First-principles data

AlB2-type zirconium diboride [P6/mmm, hexagonal] by GGA-PBEsol => density of states within about 0.2 eV of the Fermi level 0.105 states/eV per atom
hcp thallium, under 4.5 GPa pressure by r²SCAN => density of states within about 0.2 eV of the Fermi level 0.388 states/eV per atom, mean Fermi velocity 12.22 10⁵ m/s
LiCdAuSn [F-43m, cubic] by r2SCAN+rVV10 => density of states within about 0.2 eV of the Fermi level 0.225 states/eV per atom, mean Fermi velocity 10.90 10⁵ m/s
FeMn2Ni [P4/mmm, tetragonal], keeping the FePt2Ni lattice by GGA-PBEsol => density of states within about 0.2 eV of the Fermi level 1.564 states/eV per atom, mean Fermi velocity 2.071 10⁵ m/s, spin polarisation near the Fermi level 7.56 %, largest spin moment on one atom 3.013 μB
NiIn2SnO6 [P-6m2, hexagonal] by optB88-vdW => density of states within about 0.2 eV of the Fermi level 0.138 states/eV per atom
TiMoCS [P-6m2, hexagonal] by GGA-PBE => density of states within about 0.2 eV of the Fermi level 0.464 states/eV per atom
Ti4NbN5 [C2/m, monoclinic], (100) plane strained biaxially by +2.25% by GGA-PBE => density of states within about 0.2 eV of the Fermi level 0.456 states/eV per atom, energy relative to the unstrained cell 15.33 meV/atom, mean in-plane stress, positive in tension 11.43 GPa
CuGaS2 [P3m1] by SCAN => density of states within about 0.2 eV of the Fermi level 0.117 states/eV per atom
CdI2-type ferrous chloride by vdW-DF => density of states within about 0.2 eV of the Fermi level 1.055 states/eV per atom, mean Fermi velocity 1.134 10⁵ m/s, spin polarisation near the Fermi level -100 %, largest spin moment on one atom 3.611 μB [expt.: FeCl2 (CdCl2 type, R-3m): ordered moment 4.5 μB (for Fe, extrapolated to 0 K)]
cubic perovskite BaMoO3, under 2 GPa pressure by GGA-PBE => density of states within about 0.2 eV of the Fermi level 0.396 states/eV per atom
ditungsten nitride (W2N) [P-31m, trigonal] by optB88-vdW (remark: doubtful) => density of states within about 0.2 eV of the Fermi level 0.541 states/eV per atom
ordered Hf0.25Zr0.75N [Pm-3m, cubic] by GGA-PBEsol => density of states within about 0.2 eV of the Fermi level 0.322 states/eV per atom
Ti5Al2C3 [R-3m], +3% biaxial strain in the (0001) plane by GGA-PBEsol => density of states within about 0.2 eV of the Fermi level 0.304 states/eV per atom
Ni2AsBr [P-6m2, hexagonal] by WC => density of states within about 0.2 eV of the Fermi level 0.591 states/eV per atom, mean Fermi velocity 3.658 10⁵ m/s
MoReTe4 [P-6m2, hexagonal] by PBE+D3(BJ) => density of states within about 0.2 eV of the Fermi level 0.562 states/eV per atom, spin polarisation near the Fermi level 25.03 %, largest spin moment on one atom 0.460 μB
Pb4C3Ge [Cm, monoclinic] by optB88-vdW => density of states within about 0.2 eV of the Fermi level 0.343 states/eV per atom